Calculated properties

We ran GAM on LaCu3 (space group R-3m, No. 166) (lattice parameters set to SrCu3 values) and found that its density of states within about 0.2 eV of the Fermi level is 0.888 states/eV per atom and its mean Fermi velocity is 3.247 10⁵ m/s. We ran MS0 on LaCuGa (space group C2/m, No. 12) and found that its density of states within about 0.2 eV of the Fermi level is 0.682 states/eV per atom. When Mg2La2Pd (space group I4/mmm, No. 139) is calculated with HSE06, the density of states within about 0.2 eV of the Fermi level is 0.646 states/eV per atom. When ZnGaSn (space group Fmmm, No. 69) is calculated with HSE06 (remark: doubtful: it relaxed to a cell whose proportions differ from the given one's by over 8%), the density of states within about 0.2 eV of the Fermi level is 0.342 states/eV per atom. We ran optB88-vdW on TaTi2N3 (space group R32) and found that its density of states within about 0.2 eV of the Fermi level is 0.790 states/eV per atom. When ZrNbSb (space group I4/mmm, No. 139) is calculated with r²SCAN+SOC, the density of states within about 0.2 eV of the Fermi level is 0.535 states/eV per atom. We ran GGA-PBEsol on CrMo3Ru2 (space group R-3m, No. 166) (remark: doubtful) and found that its density of states within about 0.2 eV of the Fermi level is 0.704 states/eV per atom. We ran r²SCAN on Al4AsS3 (space group I4/mmm, No. 139) (uniaxial strain ∥ [001]: +1.2%) and found that its density of states within about 0.2 eV of the Fermi level is 0.318 states/eV per atom, its energy relative to the unstrained cell is 0.889 meV/atom and its uniaxial stress, positive in tension is 1.280 GPa. We ran LDA on BaLaZn2Sb2 (space group P-3m1, No. 164) and found that its density of states within about 0.2 eV of the Fermi level is 0.602 states/eV per atom. When FeNi3B2 (space group Fmm2, No. 42) is calculated with HSE06 (remark: not the ground state), the density of states within about 0.2 eV of the Fermi level is 0.309 states/eV per atom, the spin polarisation near the Fermi level is -40.49 % and the largest spin moment on one atom is 3.111 μB. We ran r²SCAN+SOC on Hf6NiGe2 (space group P-62m) and found that its density of states within about 0.2 eV of the Fermi level is 0.803 states/eV per atom. When Ga4NAs3 (space group Amm2, No. 38) is calculated with r²SCAN+SOC, the density of states within about 0.2 eV of the Fermi level is 0.090 states/eV per atom.